First-principles data

1. α-cristobalite SiO2(101) with 4.9 single silanols per nm², reaction O-H* + V(NMe2)4 → O-V(NMe2)3* + HNMe2 (first ligand exchange), 1.63 nm² cell: r2SCAN+rVV10 zero-point vibrational energy (ZPVE) correction to the barrier height, measured from the adsorbed state -0.09 eV, zero-point vibrational contribution to the energy of the activated complex, relative to the separated reactants -0.08 eV, ZPE(adsorbed state before reaction) − ZPE(separated reactants) 0.01 eV, change in the reaction energy on including ZPE, for separated reactants going to separated products 0.01 eV
2. otherwise H-covered Si(001)-2×1, reaction P(SiH3)3(g) → P(SiH3)2* + SiH3* (dissociative adsorption) at neighbouring atoms of two dimers in one row (bare Si and bare Si), 2.36 nm² cell: r2SCAN+rVV10 zero-point vibrational energy (ZPVE) correction to the barrier height, measured from the adsorbed state -0.03 eV, zero-point vibrational contribution to the energy of the activated complex, relative to the separated reactants -0.01 eV, ZPE(adsorbed state before reaction) − ZPE(separated reactants) 0.02 eV, zero-point vibrational energy (ZPVE) correction to the reaction energy of the product relative to the separated reactants 0.01 eV
3. Ge(100)-(2×1) saturated with coadsorbed OH and H (one of each per dimer, OH in a same-side arrangement along the row), etch step (*Ge)2(*GeH)Ge(OH) + HCl(g) → (*Ge)2GeCl(OH) + *GeH2 (HCl breaking the Ge-Ge dimer bond), reactive Ge, pre-reaction bond lengths O 1.80, Ge 2.44, Ge 2.45, Ge 2.51 Å, 2.51 Å bond broken, 1.28 nm² supercell: r2SCAN+rVV10 (remark: a proton is already shared or passed in the adsorbed state) ZPE correction to E_a (adsorbed state → TS) -0.15 eV, ΔE_ZPE of adsorption into the pre-reaction state 0.13 eV
4. H/Si0.5Ge0.5(100)-(2×1) at a coverage of one H on each dimer atom, etch step (*Ge)2(*SiH)Ge• + C2F6(g) → (*Ge)2(*SiH)GeF + CF3(CF2)(g) (the dangling bond taking F from C2F6), supercell cross-section 1.22 nm²: r2SCAN+rVV10 (remark: one random arrangement of the alloy) ZPE correction to E_a (adsorbed state → TS) -0.09 eV, zero-point energy difference, transition state minus isolated reactants -0.08 eV, ΔE_ZPE of adsorption into the pre-reaction state 0.01 eV, ZPVE term in ΔE_r (sep. reactants → sep. products) -0.07 eV
5. hydroxylated monoclinic HfO2(-111), with 2.3 terminal OH and 2.3 bridging OH per nm², reaction O-H* + O-InMe2* → (O)2InMe* + CH4 (later ligand exchange; following O-H* + InMe3 → O-InMe2* + CH4; the grafted In is bonded to one O and one OH of the surface), slab area 1.31 nm² per cell: r2SCAN+rVV10 zero-point correction to the activation barrier -0.13 eV, ΔZPE of the reaction to the separated products -0.04 eV
6. bare AlN(10-10), reaction GeH4(g) → GeH3* + H* (dissociative adsorption; GeH3 goes to the N atom and H to the Al atom) at two bonded surface atoms (bare Al and bare N), periodic surface cell, 1.23 nm²: r2SCAN+rVV10 zero-point vibrational energy (ZPVE) correction to the barrier height, measured from the adsorbed state 0.00 eV, zero-point vibrational contribution to the energy of the activated complex, relative to the separated reactants 0.03 eV, ZPE(adsorbed state before reaction) − ZPE(separated reactants) 0.03 eV, zero-point vibrational energy (ZPVE) correction to the reaction energy of the product relative to the separated reactants 0.05 eV
7. bare Cu(111), reaction NH2* → NH* + H* (ligand's decomposition on a metal; following NH3 → NH2* + H), 0.88 nm² cell: r2SCAN+rVV10 zero-point correction to the activation barrier -0.20 eV, ΔZPE of reaction -0.14 eV
8. β-Si3N4(0001) terminated with 6.0 NH2/nm² and 6.0 NH/nm², etch step (*N)2(*NH)SiF + HF(g) → (*N)2SiF2···*NH2 (HF adding across the Si-N back bond (to *NH)), 1.50 nm^2 surface supercell: r2SCAN+rVV10 ΔZPE of activation from the adsorbed state 0.04 eV, zero-point contribution to the energy of the transition state above the separated reactants 0.09 eV, ZPE correction to E_ads before reaction 0.05 eV, zero-point vibrational energy correction to the reaction energy, separated reactants to product 0.14 eV
9. GaN(0001) with 75 % Cl coverage relative to top-layer Ga, etch step *GaCl2 + *N + HF(g) + H2O(g) → *GaCl2-F + *N-H + H2O(g), where F is shared with Ga (HF splitting its H-F bond over GaCl2 and N, with H2O as the proton's relay), 1.05 nm^2 surface supercell: r2SCAN+rVV10 (remark: other bonds change too; the polar slab has an unscreened field; the saddle covers only a later part of the step) ΔZPE of activation from the adsorbed state -0.11 eV, zero-point contribution to the energy of the transition state above the separated reactants 0.06 eV